Calculated properties

formula; space group; case; functional; theoretical direct gap Eg,dir [eV]
MgZrTiO5; C2/m; (001) surface, 10.2 Å film; HSEsol; 3.657
SrPS4; P-1; (001) surface, 14.9 Å film; DFT-HSE06; 3.704
CdHg4SSe4 (100) surface; I-4m2; 6.4 Å thick layer; DFT-HSE06; 1.572
SrZnOTe (100) surface; Cmc21; 8.5 Å thick layer; DFT-HSE06; 3.138
MgPbBr4; P2/m; -; DFT (LDA); 3.318
KH2N; P21212; -; DFT-PBEsol; 2.388
ScCuSe2 (110) surface; C2/m; 11.1 Å thick layer; DFT (LDA); 1.165
InGaS2 (100) surface; C2/c; 11.7 Å thick layer; HISS; 0.649
Sr5CaO6 (010) surface; C2/m; 16.1 Å thick layer; r2SCAN+D3(BJ); 2.212
In2AlAs3; C2; -; DFT-HSE06; 1.100
ZrS2I2; P-1; atomically thin sheet, number of layers: 2; r2SCAN+D3(BJ); 1.618
CdHgAsBr; Pmma; -; HISS+SOC; 2.224
Mg2Pb2Se3Te (010) surface; P1; 4.2 Å thick layer; HISS+SOC; 2.569
Ga4TeSeS2; Pm; atomically thin sheet, number of layers: 3; HISS; 2.135
Zn5SeTe4 (100) surface; I-4m2; 8.5 Å thick layer; DFT-HSE06; 2.492
In3Ga2P2Sb3 (11-20) surface; R3m; 6.5 Å thick layer; DFT-HSE06; 0.949
Pb6S5Te; C2/m; (010) surface, 12.8 Å film; sX-LDA; 1.409
Ba2Si3O8; P21/c; (100) surface, 12.4 Å film; PBEsol+D3(BJ); 3.959
Sr2SbBr; I41/amd; (101) surface, 11.6 Å film; DFT-r2SCAN; 1.617
PbZnTe2; R3m; atomically thin sheet, number of layers: 3; r2SCAN+D3(BJ); 1.329
KAgSe (100) surface; P4/nmm; 17.8 Å thick layer; HSEsol; 1.278
GaTaO4; C2/m; (110) surface, 10.8 Å film; SCAN; 4.276
Na3TaS4; I-42m; -; HISS; 4.472
Ba2GaSnAs (010) surface; P21/m; 4.6 Å thick layer; DFT-HSE06; 1.454